First-principles data

DD-RSH-CAM gives the point defect V_Cd in CdGaAsS (space group #160) a (−1/−2) double acceptor level above the valence band of 0.87 eV and a (−1/−2) double acceptor level below the conduction band of 0.76 eV. DFT (r2SCAN) gives a (110)-oriented alpha-MgSO4 surface (outermost layer O, subsurface S and 2 O) an out-of-plane displacement of outer oxygen atoms (positive away from the slab centre) of -0.02 Å. DFT (r2SCAN) gives the point defect V_Ni^{0} in Heusler MgNi2In (Ni-rich) a formation enthalpy of 0.00 eV. r²SCAN with HSE06 band edges predicts that the point defect S_O in KPO3 (space group #14) (site 4e at 0.27 0.55 0.03) (remark: further charges may be stable) has a zero-phonon line (ZPL) for electron capture at q = +2 of 5.62 eV, a reorganisation energy λ for electron capture by a centre of charge +2 of 2.92 eV, a mean energy of the phonons coupled to electron capture by a center of charge +2 of 68 meV, a lower bound on the Huang–Rhys factor S for electron capture in charge state +2 of 42.7, a classical energy barrier to non-radiative electron capture by the defect in charge state +2 of 0.63 eV and a luminescence band maximum for radiative capture of an electron by the defect with charge +2 of 2.70 eV. DFT (r2SCAN) predicts that the (100) surface of PrSiP3 (space group Pna21) (ending in 2 P over Si) (remark: 4f levels left out) has a mean in-plane tensile surface stress of 0.9 N/m. DFT (r2SCAN) gives a (011)-oriented Sc5SeS4 surface (space group #71) (outermost layer a half layer of Se, subsurface Sc) an E_surf of 0.75 J/m^2. DFT (r2SCAN) gives the (001) surface of Ho2Al (space group Pnma) (ending in Ho over Al) a work function of 3.40 eV. r²SCAN with HSE06 band edges gives the point defect Al_Si in zircon-type ZrSiO4 (in the growth that favours it most) (remark: further charges may be stable) a defect formation energy at mid-gap of 0.07 eV.